We ran r2SCAN+rVV10 on PtKRbS2 (space group Imm2, no. 44) and found that its hole mass (along a) is 0.76 m_e, its hole mass (along b) is 1.6 m_e and its hole mass (along c) is 18 m_e.